At the HSE06 on r2SCAN geometries level, a Ga atom (neighbours O at 1.84, 1.84 and 1.87 Å; H at 1.62 Å; nearest metal Ga at 3.01 Å; 1.62 Å from the defect) at an O vacancy holding one H (charge 0; as H on metal; the missing O was bonded to 1 In, 1 Ga and 2 Zn; nearest metals Ga at 2.0 Å, In at 2.1 Å, Zn at 2.1 Å, Ga at 2.9 Å and Zn at 3.3 Å) in amorphous InGaZnO4 (cooled at 3 K/ps) (remark: not checked against measurements; a learned potential made the glass; this method's Ga and In couplings were 30 to 70% too small in two measured radicals; the isotropic part lacks core polarization; this form is never the stable one in HSE06) shows an isotropic average Tr(A)/3 of the ⁶⁹Ga hyperfine tensor of 137 MHz, a principal hyperfine parameter Aii(⁶⁹Ga), smallest by absolute value of 130 MHz, a gallium-69 principal hyperfine parameter A of intermediate magnitude of 131 MHz and a ⁶⁹Ga hyperfine coupling Azz (largest-magnitude principal value) of 149 MHz.